Calculated properties

Al1 In1 N2 (I-42d), (001) plane strained biaxially by +3.6%
functional: PBEsol
minimum optical phonon frequency ω_min at the Γ point (imaginary modes negative): 152.4 1/cm

S1 Se1 W1, 2D sheet, biaxially strained in plane by -1.6%
functional: GFN1-xTB (tight binding)
minimum optical phonon frequency ω_min at the Γ point (imaginary modes negative): 215.6 1/cm

Ca2GaGe (Amm2)
functional: PET-OMAD-S (machine-learned potential)
minimum optical phonon frequency ω_min at the Γ point (imaginary modes negative): 109.4 1/cm

F1 Na2 Se2 Y1 (Cmmm)
functional: PBEsol
minimum optical phonon frequency ω_min at the Γ point (imaginary modes negative): 49.39 1/cm

Mo1 N2 W1 (Pmm2), ε_biax = +3% in the (001) plane, all other strains zero
functional: PBE
minimum optical phonon frequency ω_min at the Γ point (imaginary modes negative): -95.38 1/cm

ReMn3Zn4 (P4/mmm)
functional: MACE-MPA-0 (machine-learned potential)
minimum optical phonon frequency ω_min at the Γ point (imaginary modes negative): -72.01 1/cm

As3 Ga2 In1 (I-4m2), (001) plane strained biaxially by +1.2%
functional: PBEsol
minimum optical phonon frequency ω_min at the Γ point (imaginary modes negative): 54.75 1/cm

SnSiGe2O8 (P2/m), +2.25% shear strain between [001] and [010]
functional: PET-MAD-S 1.6 (machine-learned potential)
minimum optical phonon frequency ω_min at the Γ point (imaginary modes negative): 149.5 1/cm

Ga1 In1 Sb2 (P3m1), +2% strain along the [11-20] axis, no transverse cell relaxation
functional: PBEsol
minimum optical phonon frequency ω_min at the Γ point (imaginary modes negative): 30.32 1/cm

Eu1 Ga1 O3 (C2/m)
functional: PBEsol
minimum optical phonon frequency ω_min at the Γ point (imaginary modes negative): 97.18 1/cm

PbF2 (Fm-3m)
functional: PBE
minimum optical phonon frequency ω_min at the Γ point (imaginary modes negative): 95.00 1/cm
direction-averaged optical dielectric constant: 3.283
long-wavelength index of refraction (isotropic average): 1.812
birefringence (ne − no): 0.000
measured: electronic permittivity 2.9 (fluorite, approximate value), refractive index 1.7545 (β, at 706.52 nm, 291.65 K)

willemite-II Si3N4 (I-43d), -2% uniaxial strain along [111]
functional: PBEsol
minimum optical phonon frequency ω_min at the Γ point (imaginary modes negative): 270.3 1/cm